RPBE predicts that diffusion of the pair of substitutional Ag and a vacancy on Si sites along the (114)[1-10] symmetric tilt grain boundary in C11b WSi2 (remark: not checked against measurements; may be too low, as the bulk's cell is small) has a migration barrier in the easiest direction minus the bulk's, plus the segregation energy of -2.55 eV.